Q: What does DFT-r2SCAN give for orthorhombic ScInZnN (Cmcm)?
A: The average volume per atom is 16.9 Å³/atom.

Q: What does r²SCAN+D3(BJ) give for monoclinic W2ReS3Se3 (Cm)?
A: The average volume per atom is 19.2 Å³/atom.

Q: What does r²SCAN-L give for orthorhombic VMoPt4 (Pmmm)?
A: The average volume per atom is 15.1 Å³/atom.

Task: estimate the DFT-r2SCAN result for monoclinic MgSbSe2Br (C2/m).
Answer: average volume per atom 26.7 Å³/atom

Task: estimate the DFT-PBEsol result for monoclinic PdPtNi4B2 (Pm).
Answer: average volume per atom 10.2 Å³/atom

Task: estimate the DFT-PBEsol result for HfZr5FeAs2 (Amm2).
Answer: average volume per atom 18.6 Å³/atom

Q: What does DFT-r2SCAN give for monoclinic Sr4Cu3AgZn2 (Cm)?
A: The average volume per atom is 25.2 Å³/atom.

Q: What does SevenNet-0 (machine-learned potential) give for Mg3In (P63/mmc)?
A: The average volume per atom is 22.9 Å³/atom.

Task: estimate the DFT-HSE06 result for orthorhombic BaO3 (Aea2).
Answer: average volume per atom 17.0 Å³/atom

Task: estimate the DFT-r2SCAN result for tetragonal CaNi2Cu4 (I4/mmm).
Answer: average volume per atom 13.3 Å³/atom

Q: What does DFT-r2SCAN give for orthorhombic W4Ru3Co (Fmmm)?
A: The average volume per atom is 14.3 Å³/atom.

Task: estimate the rVV10 result for rhombohedral Te2As2S (R-3m).
Answer: average volume per atom 26.8 Å³/atom

Task: estimate the PET-OMat-S (machine-learned potential) result for tetragonal MnPd6Bi (P4/mmm).
Answer: average volume per atom 16.4 Å³/atom

Task: estimate the DFT-r2SCAN result for monoclinic Li3AlGa2O6 (Cm).
Answer: average volume per atom 10.5 Å³/atom

Task: estimate the DFT-PBEsol result for tetragonal Li2Ti2Pt2AlGa (P4mm).
Answer: average volume per atom 14.7 Å³/atom

Task: estimate the PET-OMat-S (machine-learned potential) result for orthorhombic CrMoB2 (Amm2).
Answer: average volume per atom 9.4 Å³/atom